Calculated properties

G0W0@r²SCAN run on GeS in P21/c finished: calculated G₀W₀ quasiparticle band gap = 1.85 eV; vs experiment: GeS (orthorhombic, Pnma): band gap = 1.74 eV (4.2 K)
r²SCAN run on ScGeSbO₆ in P321 finished: E_form = -2.27 eV atom⁻¹
GGA-PBE run on Ba₂Ir in P4₂/mnm finished: calculated band gap = 0.00 eV
r²SCAN run on Lu3Ni7B2 in P63/mmc finished: volume = 12.6 Å3/atom
r²SCAN run on Rh₅Te in P4/nmm finished: E_form = -0.10 eV atom⁻¹
r²SCAN+rVV10 run on MnBrF in Pmmn finished: magnetic moment = 0.00 μ_B/atom
r²SCAN with spin-orbit coupling run on CdB₂O₄ in P6₃ finished: r2SCAN spin splitting at the valence band maximum = 8 meV, CBM spin splitting (r2SCAN) = 0.000 meV, r2SCAN Rashba coefficient αR at the CBM = 0.00 eV Å, ΔE_valley (VBM, r2SCAN) = 0.000 meV
r²SCAN run on Sr₃O(CO₄) in I4/mcm finished: E_form = -2.62 eV atom⁻¹
r²SCAN+rVV10 run on Nb₃Rh₂Hg₂ in I4/mmm finished: volumetric mass density = 12.25 g cm⁻³, energy above the convex hull of competing phases = 99 meV/atom, cohesive energy Ec = 4.96 eV atom⁻¹, DOS at EF = 0.74 per eV per atom
r²SCAN+rVV10 run on BaPbSnF₆ in P4/nmm finished: volume = 16.8 Å3/atom
r²SCAN run on SrPaF₇ in P2₁/m finished: magnetic moment = 0.00 μ_B/atom
r²SCAN run on V₅Si₂ in I4/mcm, NSP calculation finished: volumetric mass density = 5.42 g cm⁻³, cohesive energy Ec = 4.94 eV atom⁻¹, DOS at EF = 0.639 per eV per atom
r²SCAN run on RbCu3S2 in C2/m finished: volumetric mass density = 5.06 g cm⁻³, energy above the convex hull of competing phases = 39 meV/atom, cohesive energy Ec = 3.62 eV atom⁻¹
VASP (PBEsol, Makov-Payne) run on 10^19 cm⁻³ Si in AlGaN with 30% Al, grown at 1200 °C and Δμ(N) = −1 eV finished: log₁₀ of the free-electron density ne in cm⁻³ = 19.00, log₁₀(([V_cat]_free + [V_cat]_bound)/cm⁻³) = 8.362, supersaturation of the n-type dopant = -0.755 eV
r²SCAN+U run on LaCoO3 in R-3c finished: volumetric mass density = 7.32 g cm⁻³, energy above the convex hull of competing phases = -28 meV/atom; vs experiment: density = 7280 kg/m³, or 7.28 g/cm³ (298 K, theoretical density from lattice constants)
GGA-PBE run on B2 TiOs in Pm-3m, (110) surface finished: WF = 4.62 eV
r²SCAN+rVV10 run on Li₂PbF₆ in P3̄1m finished: hole effective mass in the heaviest direction = 11.76 m_e, separation ΔE between the top valence band and the next lower band at the hole band edge = 0.24 eV, minimum CB to CB+1 separation ΔE_min around the CBM = 5.00 eV, smallest separation ΔE_min to the next band for near-edge hole states = 0.00 eV
GGA-PBE run on ThNi in I4₁/amd finished: E_form = -0.41 eV atom⁻¹
Our DFT code (r²SCAN) run on InP on +0%-strained GaInAs₂ (cation first) (remark: positive if it keeps its carrier in the second material) finished: VB offset = 0.350 eV, conduction band offset (CBO) = 0.490 eV
GGA-PBE run on ZrCu2Zn in Fm-3m, (211) surface finished: WF = 4.00 eV
r²SCAN run on BaCo₂Ge₂(001) surface in I4/mmm finished: WF = 1.32 eV
GGA-PBEsol run on B2 LiMg in Pm3̄m finished: volume = 19.9 Å3/atom
r²SCAN run on PuMgNi in Cmcm (remark: the magnetic order is undecided) finished: highest magnetic moment on any atom = 4.75 μ_B, Js = 0.98 T, Fermi-level spin polarization magnitude = 55 %, energy by which FM order is favored over the best competing order = 0.0 meV per magnetic atom
r²SCAN+rVV10 run on ZnSe in P-3m1 finished: magnetic moment = 0.00 μ_B/atom